GGA-PBEsol run on tetragonal MgBa4O5 (I4/m) finished: lowest zone-center optical phonon frequency (negative if imaginary) = -224.1 cm-1, mean clamped-ion dielectric constant = 4.410, static refractive index n(0) averaged over directions = 2.100, birefringence (ne − no) = 0.010
GGA-PBEsol run on monoclinic NiPt2Fe3 (C2/m) finished: lowest zone-center optical phonon frequency (negative if imaginary) = 75.44 cm-1
PET-MAD-S 1.6 (machine-learned potential) run on rhombohedral AlNb4C2 (R-3m) finished: lowest zone-center optical phonon frequency (negative if imaginary) = 61.34 cm-1
GGA-PBEsol run on K2Ga2As3 (P21/c), +1.5% uniaxial strain along [100] finished: lowest zone-center optical phonon frequency (negative if imaginary) = 27.42 cm-1
MACE-MPA-0 (machine-learned potential) run on orthorhombic CoMg3O4 (Cmmm) finished: lowest zone-center optical phonon frequency (negative if imaginary) = 150.8 cm-1
MACE-MPA-0 (machine-learned potential) run on orthorhombic Zn2AuCuY4 (Pmm2) finished: lowest zone-center optical phonon frequency (negative if imaginary) = 30.99 cm-1
SevenNet-0 (machine-learned potential) run on orthorhombic Ni3CoGe2Si2 (Amm2) finished: lowest zone-center optical phonon frequency (negative if imaginary) = 111.2 cm-1
GGA-PBEsol run on trigonal MgSr2Te3 (P-3m1) finished: lowest zone-center optical phonon frequency (negative if imaginary) = 61.58 cm-1, mean clamped-ion dielectric constant = 7.053, static refractive index n(0) averaged over directions = 2.656, birefringence (ne − no) = 0.013
PET-OMAD-S (machine-learned potential) run on tetragonal SnAg2Mg (P4/mmm) finished: lowest zone-center optical phonon frequency (negative if imaginary) = 67.22 cm-1
PET-OMat-S+D3(BJ) (machine-learned potential) run on triclinic C8H7BrO2 (P-1), 8 GPa finished: lowest zone-center optical phonon frequency (negative if imaginary) = 78.45 cm-1
SevenNet-l3i5 (machine-learned potential) run on TiS2, sheet, +3% biaxial strain in its plane finished: lowest zone-center optical phonon frequency (negative if imaginary) = 127.6 cm-1
vdW-DF2 run on cubic Ir2MnGe (Fm-3m) finished: lowest zone-center optical phonon frequency (negative if imaginary) = 112.7 cm-1